PET-OMat-S (machine-learned potential) run on Ti2HfCN2 [No. 164] finished: bulk modulus B = 247 GPa
rSCAN run on AlRhRuNb [No. 99] finished: density of states N(E) averaged over approximately E_F ± 0.2 eV = 0.612 states/eV per atom, Fermi velocity averaged over the Fermi surface = 4.264 10⁵ m/s
DFT (LDA) run on HfTi2C3 [I4/mmm] finished: formation enthalpy = -0.94 eV/atom
DFT (PBEsol) run on C15 Ni2Lu finished: volumetric mass density = 11.49 g/cc, mean distance to the closest neighbouring atom = 2.604 Å, cell parameter a = 6.965 Å, mean Lu-site bond distance (CN = 16) = 2.920 Å; vs observed: a = 7.085 Å (C15 Cu2Mg type)